{"formula": "trigonal Mg₃Sb₂", "sg": "No. 164", "case": "-1% isotropic strain within the (101̄0) plane", "xc": "PW91", "energy relative to the unstrained structure [meV atom⁻¹]": 1.158, "average in-plane stress (tensile positive) [GPa]": -0.734}
{"formula": "orthorhombic CsCuCl₃", "sg": "No. 20", "case": "+0.5% isotropic strain within the (001) plane", "xc": "BLYP+D3", "energy relative to the unstrained structure [meV atom⁻¹]": 0.217, "average in-plane stress (tensile positive) [GPa]": 0.237}
{"formula": "orthorhombic Ge₄Si", "sg": "No. 74", "case": "-1.5% isotropic strain within the (010) plane", "xc": "PET-MAD-S 1.6 (machine-learned potential)", "energy relative to the unstrained structure [meV atom⁻¹]": 4.620, "average in-plane stress (tensile positive) [GPa]": -2.217}
{"formula": "trigonal Ge₃Si₅", "sg": "No. 156", "case": "applied [11̄00]–[0001] shear of +3.38%", "xc": "GFN1-xTB (tight binding)", "energy relative to the unstrained structure [meV atom⁻¹]": 2.474, "shear stress τ [GPa]": 1.027}
{"formula": "SnO2", "case": "sheet, -1% uniaxial strain in its plane, at right angles to a shortest lattice vector", "xc": "GGA-PBE", "energy relative to the unstrained structure [meV atom⁻¹]": 1.212, "σ_2D (uniaxial, tensile positive) [N/m]": -1.231}
{"formula": "monoclinic Ba₄P₂FCl", "sg": "No. 12", "case": "-0.5% isotropic strain within the (010) plane", "xc": "GGA-PBEsol", "energy relative to the unstrained structure [meV atom⁻¹]": 0.307, "average in-plane stress (tensile positive) [GPa]": -0.261}
{"formula": "rhombohedral K₄ZnP₂", "sg": "No. 166", "case": "applied [0001]–[11̄00] shear of +1.5%", "xc": "MACE-MPA-0 (machine-learned potential)", "energy relative to the unstrained structure [meV atom⁻¹]": 0.132, "shear stress τ [GPa]": 0.083}
{"formula": "rhombohedral Li₂TaNbO₆", "sg": "No. 146", "case": "+3% biaxial strain parallel to (0001), zero out-of-plane strain", "xc": "PET-MAD-S 1.6 (machine-learned potential)", "energy relative to the unstrained structure [meV atom⁻¹]": 19.89, "average in-plane stress (tensile positive) [GPa]": 9.157}
{"formula": "bcc Fe", "sg": "No. 229", "case": "uniaxial strain ∥ [001]: -3.6%, transverse dimensions constant", "xc": "CHGNet 0.3.0 (machine-learned potential)", "energy relative to the unstrained structure [meV atom⁻¹]": 4.709, "uniaxial stress (+ tensile, − compressive) [GPa]": -3.455}
{"formula": "pyrite PtP₂", "case": "-1.5% isotropic strain within the (001) plane", "xc": "PET-OMat-S (machine-learned potential)", "energy relative to the unstrained structure [meV atom⁻¹]": 9.975, "average in-plane stress (tensile positive) [GPa]": -6.963}
{"formula": "rhombohedral InAlNSb", "sg": "No. 160", "case": "+2% biaxial strain parallel to (0001), zero out-of-plane strain", "xc": "MACE-MPA-0 (machine-learned potential)", "energy relative to the unstrained structure [meV atom⁻¹]": 6.622, "average in-plane stress (tensile positive) [GPa]": 2.300}
{"formula": "orthorhombic CdZn₉", "sg": "No. 38", "case": "+0.75% isotropic strain within the (001) plane", "xc": "r²SCAN", "remark": "doubtful", "energy relative to the unstrained structure [meV atom⁻¹]": 0.638}
{"formula": "raspite (PbWO4)", "sg": "P21/c", "case": "-0.5% uniaxial strain along [100]", "xc": "PET-OMat-S (machine-learned potential)", "energy relative to the unstrained structure [meV atom⁻¹]": 0.068, "uniaxial stress (+ tensile, − compressive) [GPa]": -0.255}
{"formula": "InCuGa2O4", "sg": "P-6m2", "case": "+1.6% biaxial strain in the (10-10) plane, other dimensions held", "xc": "GGA-PBE", "energy relative to the unstrained structure [meV atom⁻¹]": 6.717, "average in-plane stress (tensile positive) [GPa]": 5.136}
{"formula": "trigonal TiNbV₂N₄", "sg": "No. 156", "case": "-4.5% biaxial strain parallel to (0001), zero out-of-plane strain", "xc": "PET-OMat-S (machine-learned potential)", "energy relative to the unstrained structure [meV atom⁻¹]": 95.21, "average in-plane stress (tensile positive) [GPa]": -34.29}
{"formula": "monoclinic In₃AlN₄", "sg": "No. 7", "case": "+2% biaxial strain parallel to (001), zero out-of-plane strain", "xc": "GGA-PBEsol", "energy relative to the unstrained structure [meV atom⁻¹]": 11.08, "average in-plane stress (tensile positive) [GPa]": 6.455}
{"formula": "Mg3ZnSi2O8", "sg": "R-3m", "case": "+2.4% biaxial strain in the (0001) plane, other dimensions held", "xc": "GGA-PBE", "energy relative to the unstrained structure [meV atom⁻¹]": 13.61, "average in-plane stress (tensile positive) [GPa]": 9.244}
{"formula": "trigonal CdZnTe₂", "sg": "No. 156", "case": "-1.5% isotropic strain within the (0001) plane", "xc": "PET-OMAD-S (machine-learned potential)", "energy relative to the unstrained structure [meV atom⁻¹]": 3.881, "average in-plane stress (tensile positive) [GPa]": -1.336}
{"formula": "orthorhombic BaSrTi₂O₆", "sg": "No. 38", "case": "-1.5% isotropic strain within the (001) plane", "xc": "GGA-PBE", "energy relative to the unstrained structure [meV atom⁻¹]": 2.648, "average in-plane stress (tensile positive) [GPa]": -1.749}
{"formula": "WSSe", "sg": "P-3m1", "case": "-0.75% uniaxial strain along [11-20]", "xc": "optB88-vdW", "energy relative to the unstrained structure [meV atom⁻¹]": 0.671, "uniaxial stress (+ tensile, − compressive) [GPa]": -1.493}
{"formula": "beta-Sn₃N₄", "sg": "No. 176", "case": "uniaxial [0001] strain of +0.75%", "xc": "GGA-PBE", "energy relative to the unstrained structure [meV atom⁻¹]": 0.654, "uniaxial stress (+ tensile, − compressive) [GPa]": 1.550}
{"formula": "In₃GaS₄", "case": "2D form, in-plane strain: +1%, biaxial", "xc": "SevenNet-0 (machine-learned potential)", "energy relative to the unstrained structure [meV atom⁻¹]": 1.568, "mean in-plane 2D stress (positive = tensile) [N/m]": 0.762}
{"formula": "monoclinic ScInSi₂O₇", "sg": "No. 5", "case": "applied [010]–[001] shear of +0.75%", "xc": "SevenNet-l3i5 (machine-learned potential)", "energy relative to the unstrained structure [meV atom⁻¹]": 0.176, "shear stress τ [GPa]": 0.624}
{"formula": "hexagonal ZnTe", "sg": "No. 181", "case": "+2.25% isotropic strain within the (0001) plane", "xc": "r²SCAN", "energy relative to the unstrained structure [meV atom⁻¹]": 6.476, "average in-plane stress (tensile positive) [GPa]": 1.958}